DFT results

When gold manganese rhodium sulfide (Au2MnRhS4) (P2/c) (2/2 superlattice) is calculated with LDA, the density of states within about 0.4 eV of the Fermi level is 0.466 states/eV per atom, the spin polarisation near the Fermi level is -66.29 % and the largest spin moment on one atom is 1.902 μB.